Computed values

Crystal	System	Theory	Remark	Result
fluorinated monoclinic HfO2(001), with 7.6 bridging F per nm²	recoil ejection of HfF2 from the surface, kick along the outward normal to the group HfF2 as a whole with ligands that it shared with its neighbours, which has 4 Hf-O and 2 F-Hf bonds to the surface and whose Hf lies 1.13 Å below the highest atom, 1.06 nm² cell at 0 K	r²SCAN molecular dynamics	not checked against measurements; may be off, as the trajectory didn't conserve energy well; it passes close to another atom; the threshold for a recoil of one of its atoms alone could be quite different	critical recoil energy for the Hf to be ejected as HfF2O 15.2 eV
pristine Mo(110) after an uptake of 14.3 F atoms nm⁻²	recoil ejection of F from the surface, momentum imparted along the outward normal to the topmost atom, F, held to the surface by 2 F-Mo bonds, 0.84 nm² surface cell at 0 K	r²SCAN molecular dynamics	this method missed its lab check on differences between elements' cohesive energies	recoil energy threshold 5.35 eV; threshold recoil energy as a multiple of the removal energy without relaxation 1.04
pristine Cu(111) after an uptake of 6.1 H atoms nm⁻²	recoil ejection of Cu from the surface, outward normal kick, Cu site with 9 Cu-Cu and 2 Cu-H bonds to the surface, 0.94 Å down from the uppermost atom, 0.66 nm² surface cell at 0 K	r²SCAN molecular dynamics	this method missed its lab check on differences between elements' cohesive energies; may be off, as the trajectory didn't conserve energy well; it probably has to squeeze past another atom	critical recoil energy for the Cu to be ejected as CuH 5.18 eV
pristine Si(100) in the p(2×2) buckled-dimer reconstruction after an uptake of 6.8 HCl nm⁻²	recoil ejection of Si2HCl3 from the surface, Si2HCl3 group with 2 Si–Si bonds to the solid and its Si at 3.16 Å below the outermost atom, launched as a whole along the outward normal, 1.18 nm² surface cell, T = 0 K	r²SCAN molecular dynamics	this method missed its lab check on differences between elements' cohesive energies; a weaker kick already tears the group apart; the threshold for a recoil of one of its atoms alone could be quite different	recoil energy threshold 22.6 eV; threshold recoil energy as a multiple of the removal energy without relaxation 4.53
(100)-oriented Ge slab with a 2×1 reconstruction and every dimer atom singly terminated by H	recoil ejection of H from the surface, 1.28 nm² cell at 0 K, topmost H with 1 H-Ge bond to the surface, kick at 25° from the outward normal and a random open azimuth	r²SCAN molecular dynamics	this method missed its lab check on differences between elements' cohesive energies	recoil energy threshold 3.23 eV; threshold recoil energy as a multiple of the removal energy without relaxation 1.02
initially bare W(110), then modified (added H: 14.2 per nm²)	recoil ejection of WH from the surface, kick along the outward normal to the group WH as a whole with ligands that it shared with its neighbours, which has 10 W-W, 2 W-H and 2 H-W bonds to the surface and whose W lies 1.10 Å below the highest atom, 0.85 nm² cell at 0 K	r²SCAN molecular dynamics	this method missed its lab check on differences between elements' cohesive energies; it probably has to squeeze past another atom	threshold recoil energy (at which the W leaves as W) 11.2 eV
initially bare cubic TaN(100), then modified (N replaced by O: 5.2 per nm²)	recoil ejection of N from the surface, primary knock-on atom N, 2.38 Å deeper than the outermost atom, 4 N–Ta bonds to the slab, directed along the normal toward vacuum, 0.77 nm² cell, 0 K	r²SCAN molecular dynamics	not checked against measurements; r2SCAN probably overstates the slab's magnetism; it probably has to squeeze past another atom; a weaker kick sends it skimming sideways, and might free it in the end	recoil energy threshold 10.9 eV; threshold recoil energy as a multiple of the removal energy without relaxation 1.25